{"formula": "Al4SnSiTe2", "sg": "I-4", "case": "+2% biaxial strain in the (001) plane", "xc": "DFT-r2SCAN", "volume per atom [Å^3/atom]": 28.9}
{"formula": "hexagonal HfNSc", "sg": "P6̄m2, No. 187", "case": "pressure: 5 GPa", "xc": "DFT-PBEsol", "D(E) averaged from about 0.2 eV below to about 0.2 eV above E_F [states/eV per atom]": 0.362}
{"formula": "cubic Cd₃Nb", "sg": "Pm3̄m, No. 221", "xc": "r²SCAN+SOC", "D(E) averaged from about 0.2 eV below to about 0.2 eV above E_F [states/eV per atom]": 0.419}
{"formula": "orthorhombic B₄CoCuFe₂", "sg": "Imm2, No. 44", "case": "uniaxially strained by -1.6% along [100]", "xc": "DFT-r2SCAN", "D(E) averaged from about 0.2 eV below to about 0.2 eV above E_F [states/eV per atom]": 0.420, "spin polarization near E_F [%]": -23.25, "maximum local spin moment [μ_B]": 1.226}
{"formula": "monoclinic BiCs₄O₅P", "sg": "Cm, No. 8", "xc": "DFT-r2SCAN", "volume per atom [Å^3/atom]": 26.0}
{"formula": "ZrV2SeS5", "sg": "Cm", "xc": "r²SCAN+rVV10", "formation enthalpy [eV per atom]": -1.26}
{"formula": "InGa4P3Sb2", "sg": "Imm2", "case": "+1.6% uniaxial strain along [001], other dimensions held", "xc": "DFT-HSE06", "calculated band gap [eV]": 0.67}
{"formula": "TaW2CN2", "sg": "P3m1", "xc": "DFT-r2SCAN", "formation enthalpy [eV per atom]": -0.52}
{"formula": "ZrCo2Ga", "sg": "Fm-3m", "case": "on the lattice of ZrPd2Ga", "xc": "PBEsol+DMFT", "maximum PM-phase persistent d-shell moment [μ_B]": 0.644, "largest instantaneous d-shell magnetic moment [μ_B]": 1.546, "quasi-particle mass in units of the bare band mass": 2.492}
{"formula": "Fe5Pd", "sg": "P-3m1", "xc": "BLYP", "magnetic moment [Bohr magnetons per atom]": 2.22}
{"formula": "rhombohedral BiCa₂O₆Os", "sg": "R3̄, No. 148", "xc": "DFT (LDA)", "maximum local spin moment [μ_B]": 1.354}
{"formula": "cubic BaCrSe₃", "sg": "Pm3̄m, No. 221", "case": "in the unit cell of BaMoSe₃", "xc": "AM05", "calculated band gap [eV]": 0.00}